Calculations on La4Rh2Ga in No. 9 with r2SCAN meta-GGA yield an average partial charge on lanthanum by Bader partitioning of 1.16 e, an average partial charge on rhodium by Bader partitioning of -1.71 e and an average partial charge on gallium by Bader partitioning of -1.22 e.
Calculations on Li3GaSiO5 in No. 33 with r2SCAN meta-GGA yield an average partial charge on lithium by Bader partitioning of 0.90 e, an average partial charge on gallium by Bader partitioning of 1.93 e, an average partial charge on silicon by Bader partitioning of 3.30 e and an average partial charge on oxygen by Bader partitioning of -1.58 e.
Calculations on K2TiI2Cl4 in I4/mmm with r2SCAN+rVV10 yield an average partial charge on potassium by Bader partitioning of 0.88 e, an average partial charge on titanium by Bader partitioning of 2.00 e, an average partial charge on iodine by Bader partitioning of -0.56 e and an average partial charge on chlorine by Bader partitioning of -0.66 e.
Calculations on SmGd3Al4O12 in Pm with r2SCAN meta-GGA yield an average partial charge on samarium by Bader partitioning of 2.19 e, an average partial charge on gadolinium by Bader partitioning of 2.16 e, an average partial charge on aluminum by Bader partitioning of 2.59 e and an average partial charge on oxygen by Bader partitioning of -1.59 e.
Calculations on CaZn2Ga6 in No. 123 with r2SCAN meta-GGA yield an average partial charge on calcium by Bader partitioning of 1.39 e, an average partial charge on zinc by Bader partitioning of -0.43 e and an average partial charge on gallium by Bader partitioning of -0.09 e.
Calculations on C10H12Se4 in No. 14 with r2SCAN+rVV10 yield an average partial charge on carbon by Bader partitioning of -0.23 e, an average partial charge on hydrogen by Bader partitioning of 0.05 e and an average partial charge on selenium by Bader partitioning of 0.42 e.
Calculations on Y3Rh2Si4 in No. 12 with r2SCAN meta-GGA yield an average partial charge on yttrium by Bader partitioning of 1.65 e, an average partial charge on rhodium by Bader partitioning of -1.29 e and an average partial charge on silicon by Bader partitioning of -0.59 e.
Calculations on Pd6GeSb in No. 123 with r2SCAN meta-GGA yield an average partial charge on palladium by Bader partitioning of -0.19 e, an average partial charge on germanium by Bader partitioning of 0.47 e and an average partial charge on antimony by Bader partitioning of 0.65 e.
With r2SCAN meta-GGA, we obtain for ZnSbAsO6 in No. 163 an average partial charge on zinc by Bader partitioning of 1.46 e, an average partial charge on antimony by Bader partitioning of 3.07 e, an average partial charge on arsenic by Bader partitioning of 2.86 e and an average partial charge on oxygen by Bader partitioning of -1.23 e.
Calculations on AgGa5Se8 in C2 with r2SCAN meta-GGA yield an average partial charge on silver by Bader partitioning of 0.29 e, an average partial charge on gallium by Bader partitioning of 1.07 e and an average partial charge on selenium by Bader partitioning of -0.70 e.
Calculations on Ca2CuAu3Ge4 in P-4m2 with r2SCAN meta-GGA yield an average partial charge on calcium by Bader partitioning of 1.46 e, an average partial charge on copper by Bader partitioning of -0.04 e, an average partial charge on gold by Bader partitioning of -0.97 e and an average partial charge on germanium by Bader partitioning of 0.01 e.
Calculations on AgBiO3 in R-3 with r2SCAN meta-GGA yield an average partial charge on silver by Bader partitioning of 0.78 e, an average partial charge on bismuth by Bader partitioning of 2.48 e and an average partial charge on oxygen by Bader partitioning of -1.08 e.
With r2SCAN+rVV10, we obtain for WMo2Te2Se2S2 in No. 156 an average partial charge on tungsten by Bader partitioning of 1.50 e, an average partial charge on molybdenum by Bader partitioning of 0.83 e, an average partial charge on tellurium by Bader partitioning of -0.29 e, an average partial charge on selenium by Bader partitioning of -0.54 e and an average partial charge on sulfur by Bader partitioning of -0.76 e.
Calculations on La2CuSn3 in No. 8 with r2SCAN meta-GGA yield an average partial charge on lanthanum by Bader partitioning of 1.32 e, an average partial charge on copper by Bader partitioning of -0.44 e and an average partial charge on tin by Bader partitioning of -0.73 e.
With r2SCAN+rVV10, we obtain for KAgZrTeSeS in No. 11 an average partial charge on potassium by Bader partitioning of 0.82 e, an average partial charge on silver by Bader partitioning of 0.13 e, an average partial charge on zirconium by Bader partitioning of 2.02 e, an average partial charge on tellurium by Bader partitioning of -0.83 e, an average partial charge on selenium by Bader partitioning of -0.91 e and an average partial charge on sulfur by Bader partitioning of -1.22 e.
Calculations on Ti6AlSb in No. 38 with r2SCAN meta-GGA yield an average partial charge on titanium by Bader partitioning of 0.52 e, an average partial charge on aluminum by Bader partitioning of -1.25 e and an average partial charge on antimony by Bader partitioning of -1.87 e.
With r2SCAN+U, we obtain for RbUGeO5 in No. 15 an average partial charge on rubidium by Bader partitioning of 0.86 e, an average partial charge on uranium by Bader partitioning of 2.92 e, an average partial charge on germanium by Bader partitioning of 2.46 e and an average partial charge on oxygen by Bader partitioning of -1.25 e.
Calculations on TlLaSn2Cl8 in No. 2 with r2SCAN+rVV10 yield an average partial charge on thallium by Bader partitioning of 0.78 e, an average partial charge on lanthanum by Bader partitioning of 2.13 e, an average partial charge on tin by Bader partitioning of 1.35 e and an average partial charge on chlorine by Bader partitioning of -0.70 e.
With r2SCAN meta-GGA, we obtain for Sr5Rh2Sb in No. 140 an average partial charge on strontium by Bader partitioning of 1.19 e, an average partial charge on rhodium by Bader partitioning of -1.92 e and an average partial charge on antimony by Bader partitioning of -2.13 e.
Calculations on AgHg2AsO4 in No. 55 with r2SCAN meta-GGA yield an average partial charge on silver by Bader partitioning of 0.51 e, an average partial charge on mercury by Bader partitioning of 0.70 e, an average partial charge on arsenic by Bader partitioning of 2.80 e and an average partial charge on oxygen by Bader partitioning of -1.18 e.
With r2SCAN meta-GGA, we obtain for Pd3Al in No. 140 an average partial charge on palladium by Bader partitioning of -0.64 e and an average partial charge on aluminum by Bader partitioning of 1.93 e.
With r2SCAN+rVV10, we obtain for Fr4RhO4 in C2/m an average partial charge on francium by Bader partitioning of 0.82 e, an average partial charge on rhodium by Bader partitioning of 1.26 e and an average partial charge on oxygen by Bader partitioning of -1.13 e.
With r2SCAN meta-GGA, we obtain for BaPd2F8 in No. 12 an average partial charge on barium by Bader partitioning of 1.79 e, an average partial charge on palladium by Bader partitioning of 1.61 e and an average partial charge on fluorine by Bader partitioning of -0.63 e.
With r2SCAN meta-GGA, we obtain for Sc3InO in Pm-3m an average partial charge on scandium by Bader partitioning of 1.34 e, an average partial charge on indium by Bader partitioning of -2.39 e and an average partial charge on oxygen by Bader partitioning of -1.62 e.
With r2SCAN meta-GGA, we obtain for paramelaconite (Cu4O3) an average partial charge on copper by Bader partitioning of 0.84 e and an average partial charge on oxygen by Bader partitioning of -1.12 e.
Calculations on La3Ta2P2N4 in I4/mmm with r2SCAN meta-GGA yield an average partial charge on lanthanum by Bader partitioning of 1.81 e, an average partial charge on tantalum by Bader partitioning of 2.10 e, an average partial charge on phosphorus by Bader partitioning of -1.41 e and an average partial charge on nitrogen by Bader partitioning of -1.70 e.
Calculations on YNi2RhGa4 in No. 166 with r2SCAN meta-GGA yield an average partial charge on yttrium by Bader partitioning of 1.67 e, an average partial charge on nickel by Bader partitioning of -0.43 e, an average partial charge on rhodium by Bader partitioning of -0.79 e and an average partial charge on gallium by Bader partitioning of 0.00 e.
With r2SCAN+U+rVV10, we obtain for NiSeO2 in No. 5 an average partial charge on nickel by Bader partitioning of 0.92 e, an average partial charge on selenium by Bader partitioning of 1.27 e and an average partial charge on oxygen by Bader partitioning of -1.09 e.
Calculations on Li3PtIn3O8 in No. 166 with r2SCAN meta-GGA yield an average partial charge on lithium by Bader partitioning of 0.91 e, an average partial charge on platinum by Bader partitioning of 1.51 e, an average partial charge on indium by Bader partitioning of 1.89 e and an average partial charge on oxygen by Bader partitioning of -1.24 e.
Calculations on LiV5Cl12 in No. 12 with r2SCAN+U+rVV10 yield an average partial charge on lithium by Bader partitioning of 0.91 e, an average partial charge on vanadium by Bader partitioning of 1.51 e and an average partial charge on chlorine by Bader partitioning of -0.71 e.
With r2SCAN meta-GGA, we obtain for NbMo3Mn8 in P3m1 an average partial charge on niobium by Bader partitioning of 0.82 e, an average partial charge on molybdenum by Bader partitioning of 0.04 e and an average partial charge on manganese by Bader partitioning of -0.12 e.
Calculations on VGa2Al8 in C2/m with r2SCAN meta-GGA yield an average partial charge on vanadium by Bader partitioning of 0.31 e, an average partial charge on gallium by Bader partitioning of -0.85 e and an average partial charge on aluminum by Bader partitioning of 0.17 e.